DFT results

Within r²SCAN+rVV10, orthorhombic Y4SbAs2 (space group #63) is found to have a DOS at E_F with SOC of 0.55 per eV per atom.